At the RPA, on RPBE's structures level, a (0001) slab of Co$_2$GaGe$_2$ (P-3m1) (sites: 1) shows an adsorption energy ΔE$_{ads}$ of C at the random-phase approximation (RPA) level of 2.70 eV.